Computed values

DFT-PBE gives the (010) face of FeNiB2 (space group Amm2) (8.7 Å thick) a work function of 4.63 eV. DFT-PBEsol gives the (100) surface of FeB-type TiSi (space group Pnma) (9.7 Å film) a work function of 3.01 eV. DFT-PBE predicts that the (11-20) face of Ru2Ni (space group P-3m1) (5.3 Å thick) has a work function of 4.51 eV. DFT (LDA) predicts that the (001) face of TaNb2C3 (space group I4/mmm) (13.4 Å thick) has a work function of 3.92 eV. vdW-DF predicts that a (0001)-oriented film of Ru (thickness ~8 Å, Co replacing the outermost Ru atoms) has a work function of 4.25 eV. DFT-PBEsol gives the (001) face of C54 TiGe2 (11.0 Å thick) a work function of 4.02 eV. PW91 predicts that the (0001) face of C40 TaSi2 (space group P6_422) (10.9 Å thick) has a work function of 4.04 eV. Measurements on TaSi2 (P6222) find a work function of 4.71 eV (298 K). DFT-PBEsol gives the (100) surface of SiWO4 (space group Cmmm) (12.7 Å film) a work function of 5.31 eV. DFT-PBE gives a (100) film of Nb2Mo3 (about 13 Å thick ({211} on the underlying cubic axes), with Re for the outermost Mo) a work function of 4.47 eV. DFT-PBE predicts that a substitutional I impurity at the Te site (I_Te) in a sheet of Sb2Se2Te (+1.5% in-plane biaxial strain, 1 in 7 substituted) (remark: doubtful) has a work function of 3.97 eV. optB88-vdW gives a sheet of O1-CoO2 (space group P-3m1) (3 layers) a work function of 8.10 eV. DFT-PBEsol gives the (010) surface of PdS2 (space group Pbca) (11.2 Å film) (remark: doubtful) a work function of 4.83 eV. WC gives the (010) face of ordered Ta0.4Nb0.6N (space group Amm2) (7.4 Å thick) a work function of 4.20 eV. r²SCAN+SOC predicts that the (101) surface of Th2Al (space group I4/mcm) (9.0 Å film) has a work function of 3.22 eV. MS2 gives an ultrathin sheet of BiSbSTe2 (space group R3m) (thickness of 3 layers) (remark: doubtful) a work function of 4.04 eV. DFT-PBEsol predicts that a (110)-oriented film of RuAl (thickness ~11 Å, Si replacing the outermost Al atoms) has a work function of 4.86 eV. DFT-PBEsol predicts that the (11-20) face of InBNSb (space group P3m1) (5.4 Å thick) has a work function of 4.59 eV. DFT-PBE gives the (110) face of TiVSi4 (space group F222) (8.1 Å thick) a work function of 4.13 eV. DFT (LDA) gives the (11-20) face of hexagonal MoP (8.0 Å thick) a work function of 4.78 eV. DFT-PBEsol predicts that a (10-10)-oriented film of AuCuSn2 (~7 Å thick) has a work function of 4.27 eV. PW91 gives a neutral Pb vacancy in a sheet of PbSiCTe (36-atom cell) (remark: doubtful) a work function of 3.59 eV. DFT (LDA) predicts that the (001) face of CaC2 (space group Cmcm) (7.1 Å thick) has a work function of 2.51 eV. DFT-PBE gives a (001)-oriented film of MoGe2 (thickness ~8 Å, Al replacing the outermost Ge atoms) a work function of 3.56 eV. DFT-PBEsol predicts that the (11-20) surface of NbGaC2 (space group P-3m1) (8.8 Å film) has a work function of 4.29 eV.